Computed values

Crystal; Case; Method; Remark; Electronic free energy relative to AbBcA BaCcB stacking with 3×10¹³ electrons per cm² [meV per unit cell]
bilayer of α-In2Se3 (fourfold side up) on α-In2Se3 (fourfold side down) midway between AbBcA BaCcB and AbBcA CbAaC stacking; registry given bottom first, anions in caps, symmetric dual-gate FET doping, electronic T = 300 K, frozen ions; rev-vdW-DF2; not checked against measurements; 23.58